At the HSE06 on r2SCAN+rVV10 geometries level, zinc blende AlN with Dy on 25% of the cation sites (stress-free, one quasi-random Al36Dy12N48 cell) (remark: this method missed its lab check; 4f levels left out) shows a calculated E_gap (counting any defect levels) of 3.91 eV.

According to HSE06 on r2SCAN+rVV10 geometries, layered hexagonal (held flat) GaN with Be on 12.5% of the cation sites and Sn on 12.5% of the cation sites (stress-free, one quasi-random Ga36Be6Sn6N48 cell) (remark: this method missed its lab check) has a calculated E_gap (counting any defect levels) of 1.70 eV.

At the HSE06 on r2SCAN+rVV10 geometries level, wurtzite AlN with Be on 8.33% of the cation sites and Si on 8.33% of the cation sites (stress-free, one quasi-random Al40Be4Si4N48 cell, lowest unconstrained path found for polarization reversal in 48 formula units) shows a calculated E_gap (at the transition state) of 4.93 eV.

According to LDA, a bilayer of ZrSSe (S-Zr-Se from the bottom) in AbC BcA stacking (sites lettered from the bottom, anions in capitals) (remark: not checked against measurements) has a calculated E_gap of 0.27 eV.

At the HSE06 on r2SCAN+rVV10 geometries level, BaZrO₃ (perovskite, 8 f.u.) with 1 Ga-for-Zr and 1 Ta-for-Zr substitutions (lowest arrangement found, stress-free, space group P4/m) (remark: not checked against measurements; its symmetry isn't settled) shows a calculated E_gap of 4.38 eV.

At the LDA level, antipolar orthorhombic (Pbca) Hf₀.₅Zr₀.₅O₂ co-doped with 12.5 cat.% La and 6.25 cat.% Mo (stress-free, one quasi-random Hf13Zr13La4Mo2O64 cell) (remark: not checked against measurements) shows a calculated E_gap (counting any defect levels) of 1.78 eV.

At the HSE06 on r2SCAN+rVV10 geometries level, Zn/Hf co-substituted wurtzite Al₀.₆₇Sc₀.₃₃N with cation-site fractions of 2.08% Zn and 2.08% Hf (stress-free, one quasi-random Al30Sc16HfZnN48 cell, uniform polarization reversal through the layered hexagonal structure) shows a calculated E_gap (at the transition state) of 2.92 eV.

According to HSE06 on r2SCAN+rVV10 geometries, wurtzite Al0.75Sc0.25N with Mg on 2.08% of the cation sites and Si on 2.08% of the cation sites (stress-free, one quasi-random Al34Sc12SiMgN48 cell) (remark: this method missed its lab check) has a calculated E_gap (counting any defect levels) of 4.77 eV.

At the HSE06 on r2SCAN+rVV10 geometries level, Y,W-codoped polar orthorhombic HfO₂ (Pca2₁) with 6.25% Y and 3.12% W on the cation sites (stress-free, one quasi-random Hf29Y2WO64 cell, uniform polarization reversal through the tetragonal structure) shows a calculated E_gap (at the transition state) of 4.18 eV.

According to HSE06 on r2SCAN+rVV10 geometries, wurtzite AlN with Ca on 8.33% of the cation sites and Zr on 8.33% of the cation sites ((0001) film at +3% biaxial strain, one quasi-random Al40Ca4Zr4N48 cell, uniform polarization reversal through the layered hexagonal structure) has a calculated E_gap (at the transition state) of 2.67 eV.

According to HSE06 on r2SCAN+rVV10 geometries, an antiparallel bilayer of WGe2N4 in AbBcBbA CbBaBbC stacking (sites lettered from the bottom, anions in capitals) (remark: not checked against measurements) has a calculated E_gap of 1.67 eV.

According to DD-PBE0 on r2SCAN+rVV10 geometries, SrZrO₃ (perovskite, 8 f.u.) with 1 Y-for-Zr and 1 Nb-for-Zr substitutions (lowest arrangement found, stress-free, space group P-1) (remark: not checked against measurements) has a calculated E_gap of 4.80 eV.

At the DD-PBE0 on r2SCAN+rVV10 geometries level, perovskite SrZrO₃ with 1 Ca substituting for Zr and 1 O vacancy per 8 formula units (lowest arrangement found, stress-free, space group P1) (remark: not checked against measurements) shows a calculated E_gap of 4.75 eV.

According to r2SCAN+rVV10, antipolar orthorhombic Pbca HfO₂ with a beryllium cation fraction of 3.12% and a compensating oxygen-vacancy concentration of 1.56% of O sites (clamped to the polar phase's (111) plane at +2% biaxial strain, in its own lowest orientation, one quasi-random Hf31BeO63 cell) (remark: not checked against measurements) has a calculated E_gap (counting any defect levels) of 4.24 eV.

At the HSE06 on r2SCAN+rVV10 geometries level, antipolar orthorhombic Pbca Hf₀.₅Zr₀.₅O₂ with a strontium cation fraction of 3.12% and a compensating oxygen-vacancy concentration of 1.56% of O sites (clamped to the polar phase's (111) plane at -1% biaxial strain, in its own lowest orientation, one quasi-random Zr16Hf15SrO63 cell) (remark: not checked against measurements) shows a calculated E_gap (counting any defect levels) of 5.63 eV.

According to rev-vdW-DF2, a bilayer of WSiGeN4 (N-Si-N-W-N-Ge-N from the bottom) on WSi2N4 in AbBcBbA CbBaBbC stacking (sites lettered from the bottom, anions in capitals, strained to a common lattice) (remark: not checked against measurements) has a calculated E_gap of 1.84 eV.